MnRh5Cu2 in I4/mmm / HSEsol / density of states within about 0.2 eV of the Fermi energy: 0.670 states/eV per atom / spin polarisation in the vicinity of the Fermi level: 28.58 % / maximum site-projected spin moment: 4.176 μ_B